Calculated properties

formula, space group, case, method, calculated band gap [eV], experiment
NbNCl, Pmn21, -, rev-vdW-DF2, 0.00, -
monoclinic BaPO₃, "P2₁/c, No. 14", -1.5% uniaxial strain along [100], HSE06@PBE, 6.66, -
trigonal ordered Hg₀.₇₅Zn₀.₂₅Se, "P3m1, No. 156", -, WC, 0.00, -
trigonal ordered In₀.₅Al₀.₅N, "P3m1, No. 156", +0.75% biaxial strain in the (0001) plane, LDA, 1.10, "In0.5Al0.5N (alloy, wurtzite, P63mc): optical gap 2.56 eV (film, sputtered on sapphire, degenerate n-type 10^20-10^21 cm-3, Burstein-Moss shifted)"
YTaO4, P-4m2, -, PBE, 2.40, YTaO4 (phase not stated): optical gap 5.0 eV (luminescence excitation spectrum)
tetragonal NaC (sodium carbide), "I4₁/acd, No. 142", -, HSE06@PBE, 4.59, -
trigonal InLiB₂Si₂, "P3̄m1, No. 164", at 3 GPa, vdW-DF-C09, 0.00, -
monoclinic Ti₂Pt₂GeSi₃, "Pm, No. 6", on the lattice of Pt2Ni2GeSi3, PBEsol, 0.00, -
orthorhombic MoW₂Si₆, "C222, No. 21", "-3.6% biaxial strain in the (010) plane, other dimensions held", HSEsol, 0.16, -
ordered Sb₂Se₂.₅S₀.₅, -, 2D slab, PBEsol, 0.97, -
tetragonal ordered AlAs₀.₅P₀.₅, "P4̄m2, No. 115", +3% uniaxial strain along [001], GLLB-SC, 2.03, -
trigonal Al₂GaAs₃, "P3m1, No. 156", +1.5% biaxial strain in the (0001) plane, GW (G₀W₀@PBE), 1.53, -
MoCr3, Cmmm, +2% uniaxial strain along [010], PBEsol, 0.00, -
monoclinic Nb₃Hf₂C₂N₃, "C2/m, No. 12", -, rSCAN, 0.00, -
tetragonal AlAgMn₂, "P4/mmm, No. 123", no spin, PBEsol, 0.00, -
rhombohedral Sn₃ZrS₈, "R3̄m, No. 166", -, r2SCAN, 0.99, -
cubic CeOSe, "F4̄3m, No. 216", on the lattice of CeOS, r²SCAN+D3(BJ), 1.31, -
trigonal ordered ZnS₀.₅Se₀.₅, "P3m1, No. 156", -, PBEsol, 1.44, -
cubic GaAs (gallium(III) arsenide), "F4̄3m, No. 216", on the lattice of GaP, PBE0, 2.52, "unstrained GaAs (F-43m): band gap 1.42 eV (300 K, bulk)"
tetragonal Pb₂BiNaO₆, "P4mm, No. 99", -, HSE06@PBE, 1.35, -
monoclinic SnAg₃P₇, "P2₁/m, No. 11", +3% biaxial strain in the (001) plane, r2SCAN, 0.85, -
tetragonal Au₂YSi₂, "I4/mmm, No. 139", -, vdW-DF2, 0.00, -
hexagonal TiO₂ (titania), "P6₄22, No. 181", -1% biaxial strain in the (0001) plane, PBE, 3.49, "unstrained TiO2 (anatase, I41/amd): band gap 3.2 eV (bulk)"
hexagonal CdSe (cadmium selenide), "P6₃mc, No. 186", on the lattice of CdS, HSE06@PBE, 1.78, "unstrained CdSe (wurtzite, P63mc): band gap 1.73 eV"